{"compound": "BC8 silicon", "method": "DFT-PBEsol", "ΔE vs. the cubic diamond phase [meV atom⁻¹]": 120.2}